Q: What does LDA give for Hf5Al2C3 in R-3m (P = 12 GPa)?
A: The average DOS within approximately ±0.2 eV of the Fermi level is 0.279 states/eV per atom.

Q: What does PBE give for WIrO6 in P4/mmm (-1.2% uniaxial strain along [001])?
A: The average DOS within approximately ±0.2 eV of the Fermi level is 0.377 states/eV per atom.

Task: estimate the PBE result for Pd4SiGe3 in I4mm.
Answer: average DOS within approximately ±0.2 eV of the Fermi level 0.257 states/eV per atom

Task: estimate the PBEsol result for hexagonal titanium diboride (P = 12 GPa).
Answer: average DOS within approximately ±0.2 eV of the Fermi level 0.119 states/eV per atom

Task: estimate the r2SCAN result for TiMoN2 in P-6m2 (-1.5% biaxial strain in the (0001) plane).
Answer: average DOS within approximately ±0.2 eV of the Fermi level 0.491 states/eV per atom, elastic strain energy 5.669 meV per atom and mean in-plane stress σ∥ (positive = tensile) -6.255 GPa

Q: What does rVV10 give for ScB3N4 in Imm2 (in the AlB3N4 lattice)?
A: The average DOS within approximately ±0.2 eV of the Fermi level is 0.172 states/eV per atom.

Task: estimate the PW91 result for titanium monosilicide (TiSi) in Cmmm (under biaxial strain of +1.5% in the (001) plane).
Answer: average DOS within approximately ±0.2 eV of the Fermi level 0.619 states/eV per atom

Task: estimate the LDA result for TaMoS3Se in P3m1.
Answer: average DOS within approximately ±0.2 eV of the Fermi level 0.434 states/eV per atom

Task: estimate the LDA result for TiMnGa2 in Cmmm.
Answer: average DOS within approximately ±0.2 eV of the Fermi level 0.706 states/eV per atom, spin polarization near the Fermi level 5.78 % and maximum local spin moment 2.204 Bohr magnetons

Q: What does PBEsol give for Hf3TiVN5 in Imm2 (uniaxial strain ∥ [010]: -1%) (remark: doubtful)?
A: The average DOS within approximately ±0.2 eV of the Fermi level is 0.536 states/eV per atom.

Q: What does LDA+SOC give for WTaSTe3 in P3m1 (at 2 GPa)?
A: The average DOS within approximately ±0.2 eV of the Fermi level is 0.602 states/eV per atom.

In the lab, FePd (P4/mmm) shows an ordered moment of 2.9 μB (for Fe, neutron diffraction).
Task: estimate the PBE result for iron palladium (FePd) in R-3m.
Answer: average DOS within approximately ±0.2 eV of the Fermi level 0.946 states/eV per atom, mean Fermi velocity ⟨vF⟩ 3.637 10⁵ m/s, spin polarization near the Fermi level -70.41 % and maximum local spin moment 3.014 Bohr magnetons

Q: What does MS2 give for Ba3Al2Si2 in Immm?
A: The average DOS within approximately ±0.2 eV of the Fermi level is 0.419 states/eV per atom.

Task: estimate the PBE result for dicopper selenide (Cu2Se) in F-43m (remark: doubtful).
Answer: average DOS within approximately ±0.2 eV of the Fermi level 0.131 states/eV per atom

Task: estimate the PBEsol result for Au2Bi in P6_3/mmc (P = 0.5 GPa).
Answer: average DOS within approximately ±0.2 eV of the Fermi level 0.360 states/eV per atom

Task: estimate the LDA result for MnNi in R-3m (remark: not the ground state; doubtful).
Answer: average DOS within approximately ±0.2 eV of the Fermi level 1.647 states/eV per atom and mean Fermi velocity ⟨vF⟩ 2.805 10⁵ m/s